Simulation summary

We ran r2SCAN + SOC on VCoNiRh (space group Pmmm) and found that its m$_{orb}$(Ni) for M ∥ b is 0.017 Bohr magnetons and its m$_{orb}$(Rh) for M ∥ b is 0.024 Bohr magnetons.
When a missing Ge atom in ordered Ge$_{0.25}$Si$_{0.75}$ (space group #115) is calculated with hybrid DFT (HSE06), the ZPL for capture of a valence-band hole (initial charge state -1) is 0.71 eV, the Franck–Condon shift for hole capture at charge -1 is 0.20 eV, the average phonon energy for hole capture in charge state -1 is 24 meV, the PL peak position for radiative hole capture by the -1 charge state is 0.51 eV and the emission bandwidth at 300 K for hole capture by a center of charge -1 is 0.25 eV.
We ran DFT (r2SCAN) on a neutral Al vacancy in Fe3Al2Ge (space group P63/mmc) (Al-rich) (remark: ends as another defect, in which one Fe atom has moved into the empty site) and found that its variation of the total magnetic moment is 6.5 Bohr magnetons.
When Zr3CoIr2Al3 (space group P-62m) is calculated with r2SCAN + SOC, the magnetocrystalline anisotropy constant is 0.029 MJ/m³ and the E$_{MCA}$ is 0.027 meV per magnetic atom.
We ran r2SCAN + SOC on Ba$_{2}$GeP$_{2}$ (space group #14) (remark: The undoped crystal's own electrons and holes change the coefficient by 10 μV/K or more up to 10¹⁸ per cm³ at 600 K and up to 10¹⁹ at 900 K, and the second set's often at heavier doping and lower temperature too. Those values, of which some even have their sign reversed, hang on the gap, and on giving electrons and holes the same relaxation time. r2SCAN usually makes a gap too narrow. HSE06 gives these bands a gap of 0.94 eV) and found that its n$_{i}$ at 300 K is 6.1e+13 cm⁻³.
We ran r2SCAN + SOC on Zr$_{2}$V$_{3}$Mn (space group #166) and found that its Mn orbital moment for magnetization along the c axis is -0.007 Bohr magnetons, its V orbital magnetic moment (spin quantization axis along a) is -0.026 Bohr magnetons and its Mn orbital magnetic moment (spin quantization axis along a) is 0.005 Bohr magnetons.
When VCrPt$_{2}$ (space group #65) is calculated with r2SCAN + SOC, the magnetocrystalline anisotropy constant is 0.078 MJ/m³ and the E$_{MCA}$ is 0.014 meV per magnetic atom.
We ran r2SCAN+rVV10 on CoAuTe4 (space group C2/m) and found that its magnitude of the Au quadrupole coupling constant is 290 MHz and its highest nuclear quadrupole resonance frequency of gold is 145 MHz.
When the 197Au nuclear gamma resonance (NGR) spectrum of Rb3AuTe2 (space group R-3c) is calculated with r2SCAN+rVV10, the quadrupole splitting (QS) at the Au site is -5.38 mm/s, the EFG V$_{zz}$ (Au) is -50.7 ×10²¹ V/m² and the asymmetry parameter of the electric field gradient at Au is 0.00.
We ran DFT (r2SCAN) on iridium-193 Mössbauer spectra of K$_{3}$CaIr$_{2}$O$_{9}$ (space group #194) and found that its quadrupole splitting (QS) at the Ir site is -1.26 mm/s, its EFG V$_{zz}$ (Ir) is -8.20 ×10²¹ V/m² and its asymmetry parameter of the electric field gradient at Ir is 0.00.
When ordered BeTe$_{0.5}$Se$_{0.5}$ (space group #122) is calculated with DFT (r2SCAN) (remark: signs depend on the cell's orientation), the Pockels coefficient r$_{63}$ is -0.33 pm/V and the Pockels coefficient r$_{41}$ is -0.31 pm/V.
Measurements on LaCuOS (P4/nmm) find a band gap of 3.1 eV (ZrCuSiAs type, direct). We ran GW (G0W0@r2SCAN) on lanthanum copper oxysulfide (space group #129) and found that its calculated band gap is 3.1 eV.